SnGe4Si7 (Cm) was studied in GFN1-xTB (tight binding), where its shear modulus (Hill average) equals 35.95 GPa, its Young's modulus (Hill average) equals 93.21 GPa, its Poisson's ratio (Hill average) equals 0.296, its Vickers hardness (empirical estimate) equals 5.429 GPa and its longitudinal speed of sound in a polycrystal equals 5.903 km/s. Within SevenNet-l3i5 (machine-learned potential), Ba3ZnAs2O (P4/mmm) is found to have a shear modulus (Hill average) of 10.66 GPa, a Young's modulus (Hill average) of 28.05 GPa, an elastic constant C11 of 38.72 GPa, an elastic constant C12 of 11.78 GPa, an elastic constant C13 of 11.89 GPa and an elastic constant C33 of 97.42 GPa. GaAl2Bi3 (P3m1) was studied in r2SCAN, where its shear modulus (Hill average) equals 24.27 GPa, its Young's modulus (Hill average) equals 61.51 GPa, its elastic constant C11 equals 79.18 GPa, its elastic constant C12 equals 30.52 GPa, its elastic constant C13 equals 20.26 GPa and its elastic constant C33 equals 95.58 GPa. Within MACE-MPA-0 (machine-learned potential), La2FeAlO6 (P4/mmm) is found to have a shear modulus (Hill average) of 101.2 GPa, a Young's modulus (Hill average) of 254.8 GPa, an elastic constant C11 of 318.7 GPa, an elastic constant C12 of 100.6 GPa, an elastic constant C13 of 113.2 GPa and an elastic constant C33 of 293.7 GPa. Fe3Pt2Ni (C2/m) was studied in MACE-MPA-0 (machine-learned potential), where its shear modulus (Hill average) equals 72.89 GPa, its Young's modulus (Hill average) equals 194.9 GPa, its Poisson's ratio (Hill average) equals 0.337, its longitudinal speed of sound in a polycrystal equals 4.826 km/s, its transverse speed of sound in a polycrystal equals 2.392 km/s and its elastic Debye temperature equals 336.6 K. Within Stillinger-Weber (force field), Cd3Zn5S6Te2 (P3m1) is found to have a shear modulus (Hill average) of 37.64 GPa, a Young's modulus (Hill average) of 98.60 GPa, an elastic constant C11 of 154.7 GPa, an elastic constant C12 of 67.44 GPa, an elastic constant C13 of 52.85 GPa and an elastic constant C33 of 128.3 GPa. Within PET-OMat-S (machine-learned potential), Mn7Ga2O6 (C2/m) is found to have a shear modulus (Hill average) of 20.29 GPa, a Young's modulus (Hill average) of 53.98 GPa, a Poisson's ratio (Hill average) of 0.330, a longitudinal speed of sound in a polycrystal of 4.165 km/s, a transverse speed of sound in a polycrystal of 2.098 km/s and an elastic Debye temperature of 284.7 K. Within SevenNet-l3i5 (machine-learned potential), Pt2NiSn (P4/mmm) is found to have a shear modulus (Hill average) of 50.60 GPa, a Young's modulus (Hill average) of 138.9 GPa, an elastic constant C11 of 238.4 GPa, an elastic constant C12 of 152.2 GPa, an elastic constant C13 of 146.7 GPa and an elastic constant C33 of 260.6 GPa. VCu3 (P63/mmc) was studied in PET-OMat-S (machine-learned potential) (remark: not the ground state), where its shear modulus (Hill average) equals 49.34 GPa, its Young's modulus (Hill average) equals 130.3 GPa, its energy relative to the Fm-3m structure equals 50.60 meV/atom, its Poisson's ratio (Hill average) equals 0.320, its longitudinal speed of sound in a polycrystal equals 4.821 km/s and its transverse speed of sound in a polycrystal equals 2.479 km/s. Within PET-OMat-S (machine-learned potential), In2Ga2PSb3 (P-4m2) is found to have a shear modulus (Hill average) of 25.33 GPa, a Young's modulus (Hill average) of 63.96 GPa, an elastic constant C11 of 85.22 GPa, an elastic constant C12 of 17.29 GPa, an elastic constant C13 of 33.10 GPa and an elastic constant C33 of 66.98 GPa. Within PET-OMat-S (machine-learned potential), Ni3PdAu4Bi8 (P-3m1) is found to have a shear modulus (Hill average) of 23.15 GPa, a Young's modulus (Hill average) of 63.08 GPa, an elastic constant C11 of 105.1 GPa, an elastic constant C12 of 62.80 GPa, an elastic constant C13 of 59.42 GPa and an elastic constant C33 of 114.8 GPa. Within PET-OMat-S+D3(BJ) (machine-learned potential), GaAl4As2Sb3 (I-4m2) is found to have a shear modulus (Hill average) of 31.70 GPa, a Young's modulus (Hill average) of 80.71 GPa, an elastic constant C11 of 108.7 GPa, an elastic constant C12 of 25.34 GPa, an elastic constant C13 of 44.65 GPa and an elastic constant C33 of 86.41 GPa. Within r2SCAN, MgCuAlTe3 (Cm) is found to have a shear modulus (Hill average) of 20.35 GPa, a Young's modulus (Hill average) of 53.49 GPa, a Poisson's ratio (Hill average) of 0.314, a longitudinal speed of sound in a polycrystal of 4.010 km/s and a transverse speed of sound in a polycrystal of 2.086 km/s. Within PET-MAD-S 1.6 (machine-learned potential), Nb4W2Si3Ge (Imma) is found to have a shear modulus (Hill average) of 107.5 GPa, a Young's modulus (Hill average) of 272.4 GPa, a highest zone-centre vibration of the computed cell of 427.8 cm⁻¹, an energy relative to the Amm2 order of 1.791 meV/atom, a Poisson's ratio (Hill average) of 0.267 and a longitudinal speed of sound in a polycrystal of 5.918 km/s. MnCo3Fe2Ni2 (P-4m2) was studied in PET-OMat-S (machine-learned potential) (remark: not the ground state), where its shear modulus (Hill average) equals 53.06 GPa, its Young's modulus (Hill average) equals 141.3 GPa, its elastic constant C11 equals 177.2 GPa, its elastic constant C12 equals 155.1 GPa, its elastic constant C13 equals 112.5 GPa and its elastic constant C33 equals 161.0 GPa. Zr2Cu2GeSiSb2 (P-4m2) was studied in PET-OMat-S (machine-learned potential), where its shear modulus (Hill average) equals 40.57 GPa, its Young's modulus (Hill average) equals 107.6 GPa, its elastic constant C11 equals 153.1 GPa, its elastic constant C12 equals 88.57 GPa, its elastic constant C13 equals 81.55 GPa and its elastic constant C33 equals 125.5 GPa. SrEuPd2As2 (Imm2) was studied in MACE-MPA-0 (machine-learned potential), where its shear modulus (Hill average) equals 27.29 GPa, its Young's modulus (Hill average) equals 72.01 GPa, its Poisson's ratio (Hill average) equals 0.319, its longitudinal speed of sound in a polycrystal equals 3.785 km/s, its transverse speed of sound in a polycrystal equals 1.950 km/s and its elastic Debye temperature equals 227.9 K. Sc2SbS (R-3m) (in the Sc2BiS lattice) was studied in SevenNet-l3i5 (machine-learned potential), where its shear modulus (Hill average) equals 26.99 GPa, its Young's modulus (Hill average) equals 72.78 GPa, its elastic constant C11 equals 111.3 GPa, its elastic constant C12 equals 49.21 GPa, its elastic constant C13 equals 70.07 GPa and its elastic constant C33 equals 128.2 GPa. Within r2SCAN+D3(BJ), BiSb3P4Se4 (P1) is found to have a shear modulus (Hill average) of 11.64 GPa, a Young's modulus (Hill average) of 28.98 GPa and a Poisson's ratio (Hill average) of 0.245. Within optB88-vdW, BiSF (P63mc) (on the lattice of BiSeF) is found to have a shear modulus (Hill average) of 10.65 GPa, a Young's modulus (Hill average) of 27.14 GPa, an elastic constant C11 of 80.41 GPa, an elastic constant C12 of 26.71 GPa and an elastic constant C13 of 17.48 GPa. Within EAM (force field), FeNiCu2 (P4mm) is found to have a shear modulus (Hill average) of 51.67 GPa, a Young's modulus (Hill average) of 137.8 GPa, an elastic constant C11 of 239.8 GPa, an elastic constant C12 of 55.96 GPa, an elastic constant C13 of 121.2 GPa and an elastic constant C33 of 164.4 GPa. CaAgBi2 (P4/nmm) was studied in PET-MAD-S 1.6 (machine-learned potential), where its shear modulus (Hill average) equals 16.69 GPa, its Young's modulus (Hill average) equals 44.54 GPa, its elastic constant C11 equals 73.85 GPa, its elastic constant C12 equals 42.37 GPa, its elastic constant C13 equals 34.53 GPa and its elastic constant C33 equals 48.06 GPa. RbPtF6 (R-3m) was studied in SevenNet-l3i5 (machine-learned potential), where its shear modulus (Hill average) equals 4.79 GPa, its Young's modulus (Hill average) equals 12.87 GPa, its elastic constant C11 equals 30.13 GPa, its elastic constant C12 equals 15.07 GPa, its elastic constant C13 equals 3.60 GPa and its elastic constant C33 equals 22.38 GPa. Within PET-OMat-S (machine-learned potential), CaGeSe2 (Fd-3m) is found to have a shear modulus (Hill average) of 33.56 GPa, a Young's modulus (Hill average) of 83.04 GPa, an elastic constant C11 of 123.6 GPa, an elastic constant C12 of 17.19 GPa, an elastic constant C44 of 24.44 GPa and a Poisson's ratio (Hill average) of 0.237. Within PET-OMat-S (machine-learned potential), Fe2Pd3Pt2Ni (Amm2) is found to have a shear modulus (Hill average) of 63.50 GPa, a Young's modulus (Hill average) of 157.3 GPa, a Poisson's ratio (Hill average) of 0.239, a longitudinal speed of sound in a polycrystal of 3.775 km/s, a transverse speed of sound in a polycrystal of 2.211 km/s and an elastic Debye temperature of 302.4 K. Within PET-OMat-S (machine-learned potential), NpTe (Fm-3m) is found to have a shear modulus (Hill average) of 15.65 GPa, a Young's modulus (Hill average) of 43.14 GPa, an elastic constant C11 of 151.8 GPa, an elastic constant C12 of 12.86 GPa, an elastic constant C44 of 1.56 GPa and a Poisson's ratio (Hill average) of 0.379. Within EAM (force field), MgTaAg6 (P4/mmm) (in the MgTaPd6 lattice) is found to have a shear modulus (Hill average) of 36.54 GPa, a Young's modulus (Hill average) of 102.1 GPa, an elastic constant C11 of 175.8 GPa, an elastic constant C12 of 166.7 GPa, an elastic constant C13 of 153.3 GPa and an elastic constant C33 of 188.4 GPa. MgLa3Ru (Pm-3m) was studied in MACE-MPA-0 (machine-learned potential), where its shear modulus (Hill average) equals 22.28 GPa, its Young's modulus (Hill average) equals 57.43 GPa, its elastic constant C11 equals 80.90 GPa, its elastic constant C12 equals 27.54 GPa, its elastic constant C44 equals 19.75 GPa and its Poisson's ratio (Hill average) equals 0.289. Measurements on SrCl2 (fluorite, Fm-3m) find a shear modulus of 14.69 GPa (300 K, Hill average from single-crystal constants, resonance). SrCl2 (R-3m) was studied in r2SCAN+D3(BJ), where its shear modulus (Hill average) equals 8.02 GPa, its Young's modulus (Hill average) equals 21.05 GPa, its elastic constant C11 equals 43.51 GPa, its elastic constant C12 equals 17.21 GPa and its elastic constant C13 equals 13.92 GPa. Within MACE-MPA-0 (machine-learned potential), PuIn3 (Pm-3m) (remark: not the ground state) is found to have a shear modulus (Hill average) of 34.98 GPa, a Young's modulus (Hill average) of 85.46 GPa, an elastic constant C11 of 87.70 GPa, an elastic constant C12 of 32.86 GPa, an elastic constant C44 of 41.17 GPa and a Poisson's ratio (Hill average) of 0.222. In7PAs4Sb2 (R3m) was studied in PBEsol, where its shear modulus (Hill average) equals 23.98 GPa, its Young's modulus (Hill average) equals 62.36 GPa, its elastic constant C11 equals 87.99 GPa, its elastic constant C12 equals 36.53 GPa, its elastic constant C13 equals 30.76 GPa and its elastic constant C33 equals 96.28 GPa. CdSn3S4 (R-3m) was studied in PET-OMAD-S (machine-learned potential), where its shear modulus (Hill average) equals 22.63 GPa, its Young's modulus (Hill average) equals 60.58 GPa, its elastic constant C11 equals 89.11 GPa, its elastic constant C12 equals 46.55 GPa, its elastic constant C13 equals 52.06 GPa and its elastic constant C33 equals 83.74 GPa.